## MgH2(100) deposited on BaSnO3(100)
r2SCAN+rVV10 with HSE06 band edges results
valence band offset ΔEv (positive if lower in BaSnO3): 0.582 eV
conduction band offset ΔEc (positive if lower in BaSnO3): 2.88 eV